Q: What does r²SCAN give for clean and atomically smooth fcc Rh(100) surface (primitive 2D unit cell of the surface) (remark: not checked against measurements)?
A: The fraction of electrons reflected into another band is 0.21.

Q: What does r²SCAN give for an O atom (bonded to 2 In and 1 Ga; 3.23 Å from the defect) at an O vacancy (charge +2; the missing O was bonded to 1 In and 2 Ga; nearest metals Ga at 2.2 Å, In at 2.3 Å, Ga at 2.4 Å, Ga at 3.4 Å and Zn at 3.5 Å) in amorphous 2:3:1 indium-gallium-zinc oxide (remark: such values missed their lab check; a learned potential made the glass)?
A: The quadrupole coupling C_Q of ¹⁷O is 4.76 MHz and the field-gradient asymmetry η is 0.30.

Q: What does PBE0-D3(BJ)//ωB97X-D3(BJ) give for gaseous RuH2Cl (name: chlorodihydridoruthenium) (remark: not checked against measurements; a species has a lower, rearranged form)?
A: The vertical ionization energy is 8.70 eV, the vertical electron affinity is 1.35 eV and the adiabatic electron affinity is 2.28 eV.

Task: estimate the HSE06-D3(BJ)//r2SCAN+rVV10 with a ωB97M-V cluster correction result for the etch step (*Ge)(*GeH)(*Si)SiH + HF(g) → (*Ge)(*GeH)SiHF + *SiH (HF breaking the Si-Si back bond) on H/Si0.5Ge0.5(100)-(2×1) at a coverage of one H on each dimer atom (reacting Si initially bonded to H (1.49 Å), Si (2.36 Å), Ge (2.40 Å) and Ge (2.45 Å), breaking the 2.36 Å bond, cell area 1.22 nm²) (remark: r2SCAN+rVV10 missed its lab check on barriers; one random arrangement of the alloy).
Answer: activation barrier (from the adsorbed state) 1.83 eV, transition-state energy (relative to the separated reactants) 1.64 eV, reverse barrier 2.30 eV and overall barrier (largest rise from any state to a later one) 1.83 eV

Task: estimate the rev-vdW-DF2//r2SCAN+rVV10 result for the reaction PCl3 → PCl2* + Cl* (opening one of the surface's Si-O bonds) on a-SiO2 in the dried state (surface concentration of free OH: 1.4/nm²) with Si sites that are strained and exposed (1.45 nm² of surface per supercell) (remark: r2SCAN+rVV10 missed its lab check on barriers; one patch of a glass that a learned potential made; the slab has a lower form).
Answer: activation barrier (from the adsorbed state) 0.50 eV and transition-state energy (relative to the separated reactants) -0.03 eV

Q: What does PBE0-D3(BJ)//ωB97X-D3(BJ) give for the reactant complex of the gas-phase protolysis TiCpCl3 + HCOOH → Ti(HCOO)CpCl2 + HCl (spin multiplicity 1) (remark: not checked against measurements)?
A: The enthalpy at 298 K relative to the separated reactants is -29.3 kJ/mol.

Task: estimate the DD-PBE0 on r2SCAN geometries result for an extra ruthenium atom in H-free silicon oxycarbide glass containing 9% C (averaged over the lowest-energy site in each cell) (remark: not checked against measurements; the glass is a bond-switching model; this method may prefer other sites).
Answer: transition level above valence band (+3/+2) 0.93 eV, transition level above valence band (+2/+1) 2.53 eV and transition level above valence band (+1/0) 3.60 eV

Q: What does r2SCAN+rVV10 give for Hf-doped wurtzite Al0.75Sc0.25N with Hf on 6.25% of cation sites and charge-compensating vacancies on 2.08% of cation sites ((0001) film, equibiaxial strain +2%, one SQS realization, cell contents Al32Sc12Hf3N48)?
A: The mean Born effective charge of Al (perpendicular to c) is 2.65 e, the mean Born effective charge of Al (along c) is 2.83 e, the mean Born effective charge of Sc (perpendicular to c) is 2.98 e, the mean Born effective charge of Sc (along c) is 3.46 e, the mean Born effective charge of Hf (perpendicular to c) is 3.63 e and the mean Born effective charge of Hf (along c) is 4.61 e.

Q: What does r2SCAN+rVV10 give for a single Mo adatom on Mo(110) with Mg in a quarter of its top layer (remark: this method missed its lab check on metal adatoms; the added element's arrangement is assumed)?
A: The adsorption energy from the free atom (negative if bound) is -4.949 eV.

Q: What does r2SCAN on r2SCAN+rVV10 geometries give for Ta impurity replacing Hf at the 180° DW on (010) in the polar o-phase (Pca2_1) of HfO2 (tetragonal order retained and polar layers in registry across the DW, defect charge +1, site (0, 0, 0) of the nonpolar reference cell, 1 defect/53 Å² of DW, DW propagation by intra-tetrahedral O displacement) (remark: not checked against measurements)?
A: The barrier for the same area of wall without the defect is 0.282 eV.

Task: estimate the r2SCAN+rVV10 result for the reaction Si-O + HBr → Si-Br + H-O of one molecule with one Si-O bond in amorphous organosilica (SiCOH) with a quarter of its siloxane linkages replaced by Si-CH2-Si (represented by Si32C16O48H32) (average of 3 typical bonds) (remark: barely checked against measurements; the glass is a bond-switching model; probably about 0.2 eV too low, to judge by coupled cluster on molecules; at some sites the attacked bond doesn't fully break).
Answer: transition-state energy (relative to the free gas and the empty glass) 1.50 eV and activation barrier (from the molecule's lowest state beside the bond) 1.44 eV

Task: estimate the transition-state theory on ωB97M(2)//PBE0-D3(BJ) result for the gas-phase reaction SnH3(OiPr) → SnH2 + iPrOH (remark: not checked against measurements).
Answer: log10 of the high-pressure rate constant in s⁻¹ (200 °C) -8.7, log10 of the high-pressure rate constant in s⁻¹ (300 °C) -4.9 and log10 of the high-pressure rate constant in s⁻¹ (400 °C) -2.2

Q: What does r2SCAN-D4/SMD//B3LYP-D4 give for the aqueous cleavage of the Si-C bond of Si(OH)3-CH2SiH3 (a cluster model of SiC or SiCO) by acid hydrolysis with H3O⁺ (3 further explicit waters, etchant at 1 mol/L, dissociative path) (remark: this method missed its lab check; no saddle was found, so a constrained structure stands in for it; probably too high, as the hydronium must stay beside the bond)?
A: The Gibbs energy of the fourth transition state relative to the separated reactants (Si-O forms, 25 °C) is 113.5 kJ/mol.

Task: estimate the PBEsol result for the bcc Mo(110) / 3 atomic planes of Ta-terminated rock-salt TaN(111) / CsCl-type NiAl(110) junction (films in order from the bottom, supercell of 6/5/4 surface cells, strained ≤ 3.6% to match, close-packed rows of each film at 19° then 25° to those of the film below) (remark: the same calculation in r2SCAN missed its lab check; an idealized interface).
Answer: work of adhesion (between the lower Mo and the TaN) 5.18 J/m² and work of adhesion (between the TaN and the upper NiAl) 4.10 J/m²

Task: estimate the PBEsol result for monoclinic (P21/c) ZrO2 with Y on 6.25% and Ce on 3.12% of cation sites and compensating vacancies on 1.56% of O sites (stress-free, Zr29Y2CeO63 SQS supercell, one configuration) (remark: not checked against measurements).
Answer: mean optical permittivity 5.30

Task: estimate the r2SCAN with a full core hole result for an O atom (neighbours Ga at 1.92 Å (which has 5 O), In at 2.08 Å (6 O), In at 2.11 Å (6 O)) in amorphous In-Ga-Zn oxide (In:Ga:Zn = 2:1:1) (defect-free, quenched sample 4, 1 eV broadening, energy scale calibrated to ZnO's measured peak) (remark: not checked against measurements; a learned potential made the glass).
Answer: peak cross-section of the O K-edge absorption (1st of 3 peaks) 0.89 Mb, peak cross-section of the O K-edge absorption (2nd of 3 peaks) 0.81 Mb and peak cross-section of the O K-edge absorption (3rd of 3 peaks) 0.47 Mb

Q: What does transition-state theory on r2SCAN+rVV10 with PBEsol's prefactor give for a lone Ir ad-atom on W(211) (remark: this method missed its lab check on barriers; the program warned about an electronic state; the slab's magnetism may be an artefact; the prefactor is assumed, and may be tenfold off)?
A: The rate per path of exchange with a surface atom (25 °C) is 6.8e-20 s⁻¹, the rate per path of exchange with a surface atom (100 °C) is 1.4e-13 s⁻¹, the rate per path of exchange with a surface atom (250 °C) is 2.1e-06 s⁻¹ and the rate per path of exchange with a surface atom (400 °C) is 0.020 s⁻¹.

Q: What does PBE0-D3(BJ)//ωB97X-D3(BJ) give for the gas-phase insertion WF6 + SiF2 → W(SiF3)F5 (remark: the same calculation in ωB97M-V missed its lab check on transition metals' reaction enthalpies)?
A: The reaction enthalpy at 298 K is -111.3 kJ/mol.

Q: What does HSE06 give for In on Mo's site in free-standing monolayer 2H-MoSe2 (remark: such sites, shapes and spins missed their lab check)?
A: The distance from the In atom to its nearest neighbour, Se (charge -2) is 2.64 Å and the Bader charge of the In atom (charge -2) is 1.23 e.

Task: estimate the HSE06-D3(BJ)//r2SCAN+rVV10 result for the reaction O-H* + PH2(tBu) → O-PH(tBu)* + H2 (PH2(tBu) = (tert-butyl)phosphine) on a-Si2N2O with mixed termination (1.7 NH2 + 3.4 OH + 3.4 NH per nm²) (1.18 nm² of surface per supercell) (remark: not checked against measurements; its edge-sharing tetrahedra may be unusually reactive; one patch of a glass that a learned potential made; the gaseous product is hardly bound there; the slab has a lower form).
Answer: reaction energy (from the separated reactants to the adsorbed products) -0.12 eV

Task: estimate the RPBE//rev-vdW-DF2 result for C2 adsorbed on Si-terminated t-MoSi2(112) (remark: the same calculation in rev-vdW-DF2 missed its lab check).
Answer: formation energy (against CH4(g) and H2(g)) 4.60 eV

Q: What does optB88-vdW//rev-vdW-DF2 give for NH3* + O* → NH2* + OH* on the Si-terminated PtSi(011) surface (b < a < c) (remark: not checked against measurements; the surface itself rearranges)?
A: The reaction energy (each species adsorbed separately) is -0.98 eV.

Q: What does rev-vdW-DF2 give for chd adsorbed on Si-terminated tetragonal WSi2(112) (chd: 1,3-cyclohexadiene) (remark: this method missed its lab check)?
A: The adsorption energy (negative if bound) is -2.13 eV and the formation energy (against CH4(g) and H2(g)) is 4.42 eV.

Task: estimate the transition-state theory on rev-vdW-DF2//r2SCAN+rVV10 result for H2 adsorbed on amorphous MoO3, OH coverage 4.1 nm⁻² (native MoOx model) (at a gas pressure of 10 Pa, in a 1.46 nm² simulation cell) (remark: not checked against measurements; one patch of a glass that a learned potential made).
Answer: log10 of the equilibrium fractional coverage by the intact molecule, ignoring reactions (250 °C) -7.9

Q: What does optB86b-vdW on r2SCAN geometries give for Al impurity in TaN (space group P-6m2, #187) (chemical-potential range limited by precipitation of the pure elements or by vacancies forming spontaneously, without other compounds as competing phases) (remark: the same calculation in r2SCAN missed its lab check; may not be converged with the cell's size; this route is in doubt)?
A: The equilibrium activation energy of diffusion by N vacancies, from its most stable site (Ta-rich) is 9.75 eV and the equilibrium activation energy of diffusion by N vacancies, from its most stable site (N-rich) is 17.76 eV.

Q: What does r2SCAN+rVV10 give for the etch step Cl2(g) → Cl (on 1 Al) + Cl (on 1 O) (Cl2 breaking its Cl-Cl bond) on bare α-Al2O3(0001) (1.37 nm² cell)?
A: The zero-point correction to the activation barrier (from the adsorbed state) is -0.01 eV, the zero-point correction to the transition-state energy (relative to the separated reactants) is 0.01 eV, the zero-point correction to the adsorption energy before reaction is 0.02 eV and the zero-point correction to the reaction energy (from the separated reactants to the product) is 0.03 eV.

Q: What does rev-vdW-DF2//r2SCAN+rVV10 give for the reaction HfCl3* → HfCl2* + Cl* (further dissociation; following HfCl4 → HfCl3* + Cl*; the grafted Hf is bonded to two Ge of the surface) on bare Ge(100), with buckled dimers (p(2×2)) (1.28 nm² cell) (remark: not checked against measurements; other bonds change too)?
A: The reverse barrier is 1.10 eV.

Q: What does HISS give for V_O near the a-SiO2/a-InGaZnO4 interface (5.6 Å into the a-SiO2 from interface 1) (remark: one site in one model; one charge is only metastable; the same calculation in HSE06 missed its lab check)?
A: The transition level above valence band of amorphous InGaZnO4 (+2/+1) is 3.97 eV and the transition level above valence band of amorphous InGaZnO4 (+1/0) is 4.44 eV.

Q: What does RPBE give for a Si dangling bond (backed by three N) near the interface of Si3N4 on the polar faces of GaN (5.1 Å into the amorphous Si3N4 from interface 2, the N face, (000-1), of GaN against Si3N4, total charge 0, reaction: Si-H + H′2 → Si-H′ + HH′) (remark: one path at one site in one model; not checked against measurements)?
A: The energy of the initial state relative to the neutral passivated site alone and H2 in the gas is 0.84 eV and the energy of the final state relative to the neutral passivated site alone and H2 in the gas is 0.84 eV.

Q: What does ωB97M-V//ωB97X-D3(BJ) give for gaseous C6H4NO2 (SMILES O=[N+]([O-])c1[c]cccc1) (remark: not checked against measurements)?
A: The adiabatic electron affinity is 2.13 eV.

Q: What does r2SCAN+rVV10 give for an adatom of Sb on free-standing monolayer 1T-HfS2 (remark: depends on the cell's size; such values missed their lab check)?
A: The transition level above valence band (0/-1) is 1.78 eV, the transition level below conduction band (0/-1) is -0.16 eV and the transition level relative to the vacuum level (0/-1) is -4.92 eV.

Task: estimate the CCSD(T)//ωB97X-D3(BJ) result for the SiH3O⁺ (rearranged structure) + SiCl3⁻ ion-pair channel of electron collisions with SiCl3(OSiH3) in the gas phase (remark: not checked against measurements).
Answer: thermochemical threshold energy at 0 K 9.13 eV